DFT results

full-Heusler GeRu<sub>2</sub>Ti / rev-vdW-DF2 / density of electronic states g(E) within roughly 0.2 eV on either side of the Fermi level: 0.056 states/eV per atom
V3Mo3Sb2 in R32 / HISS / density of electronic states g(E) within roughly 0.2 eV on either side of the Fermi level: 0.485 states/eV per atom
Cu<sub>2</sub>GaSi in P4/mmm, No. 123 / WC / density of electronic states g(E) within roughly 0.2 eV on either side of the Fermi level: 0.336 states/eV per atom
Cu<sub>4</sub>IrTa in F-43m, No. 216 / GGA-PBEsol / density of electronic states g(E) within roughly 0.2 eV on either side of the Fermi level: 0.249 states/eV per atom / G<sub>H</sub>: 101.1 GPa / Hill-averaged Young's modulus: 265.6 GPa / second-order elastic constant C<sub>11</sub>: 389.6 GPa / second-order elastic constant C<sub>12</sub>: 161.8 GPa / second-order elastic constant C<sub>44</sub>: 93.35 GPa
ordered Sn<sub>0.5</sub>Ge<sub>0.5</sub> in C2/m, No. 12, at 2 gigapascals / TM / density of electronic states g(E) within roughly 0.2 eV on either side of the Fermi level: 0.017 states/eV per atom
AlCuTiZn in F-43m, No. 216 / r2SCAN+SOC / density of electronic states g(E) within roughly 0.2 eV on either side of the Fermi level: 0.463 states/eV per atom / mean magnitude of the group velocity on the Fermi surface: 3.779 10⁵ m/s
AlNb in Fd-3m, No. 227, lattice fixed to that of WAl / DFT-LDA / density of electronic states g(E) within roughly 0.2 eV on either side of the Fermi level: 0.785 states/eV per atom
AlGeSi<sub>2</sub> in Cm, No. 8 / HSE06 hybrid DFT / density of electronic states g(E) within roughly 0.2 eV on either side of the Fermi level: 0.249 states/eV per atom / mean magnitude of the group velocity on the Fermi surface: 9.634 10⁵ m/s